* monoclinic FeC₆O₄Cl₂·3H₂O [No. 15]: r²SCAN+U+rVV10 principal EFG component Vzz at the Fe site 18.2 ×10²¹ V/m², Fe quadrupolar asymmetry parameter ηQ 0.05, principal EFG component Vzz at the Cl site 36.2 ×10²¹ V/m², Cl quadrupolar asymmetry parameter ηQ 0.13, magnitude of e²qQ/h at the Cl site 71.6 MHz, highest NQR transition frequency for Cl 35.9 MHz
* ZnNi2AsO6 [P1]: r²SCAN+U principal EFG component Vzz at the Zn site 4.40 ×10²¹ V/m², Zn quadrupolar asymmetry parameter ηQ 0.17, magnitude of e²qQ/h at the Zn site 13.0 MHz, highest NQR transition frequency for Zn 3.87 MHz, principal EFG component Vzz at the As site 3.52 ×10²¹ V/m², As quadrupolar asymmetry parameter ηQ 0.40
* Tl3In4GaI8 [R-3m]: r²SCAN+rVV10 principal EFG component Vzz at the Tl site 0.93 ×10²¹ V/m², Tl quadrupolar asymmetry parameter ηQ 0.79, principal EFG component Vzz at the Ga site -0.054 ×10²¹ V/m², Ga quadrupolar asymmetry parameter ηQ 0.00, magnitude of e²qQ/h at the Ga site 0.222 MHz, highest NQR transition frequency for Ga 0.111 MHz
* hexagonal lutetium silver oxide LuAgO₂ [No. 194]: DFT-r2SCAN principal EFG component Vzz at the O site 5.71 ×10²¹ V/m², O quadrupolar asymmetry parameter ηQ 0.00, magnitude of e²qQ/h at the O site 3.53 MHz, highest NQR transition frequency for O 1.06 MHz
* hexagonal CaYIn intermetallic [No. 194]: DFT-r2SCAN principal EFG component Vzz at the Ca site -0.23 ×10²¹ V/m², Ca quadrupolar asymmetry parameter ηQ 0.00, magnitude of e²qQ/h at the Ca site 0.222 MHz, highest NQR transition frequency for Ca 0.048 MHz, principal EFG component Vzz at the Y site -0.10 ×10²¹ V/m², Y quadrupolar asymmetry parameter ηQ 0.00
* triclinic potassium lithium titanium chloride KLi₂TiCl₆ [No. 2]: r²SCAN+U+rVV10 principal EFG component Vzz at the K site -1.56 ×10²¹ V/m², K quadrupolar asymmetry parameter ηQ 0.06, magnitude of e²qQ/h at the K site 2.28 MHz, highest NQR transition frequency for K 1.14 MHz, principal EFG component Vzz at the Li site 0.011 ×10²¹ V/m², Li quadrupolar asymmetry parameter ηQ 0.09
* tetragonal CuAgZn₂ intermetallic [No. 123]: DFT-r2SCAN principal EFG component Vzz at the Zn site 0.22 ×10²¹ V/m², Zn quadrupolar asymmetry parameter ηQ 0.00, magnitude of e²qQ/h at the Zn site 0.659 MHz, highest NQR transition frequency for Zn 0.198 MHz
* trigonal W₂Mo intermetallic [No. 164]: DFT-r2SCAN principal EFG component Vzz at the W site -0.82 ×10²¹ V/m², W quadrupolar asymmetry parameter ηQ 0.00, principal EFG component Vzz at the Mo site 0.79 ×10²¹ V/m², Mo quadrupolar asymmetry parameter ηQ 0.00, magnitude of e²qQ/h at the Mo site 0.419 MHz, highest NQR transition frequency for Mo 0.126 MHz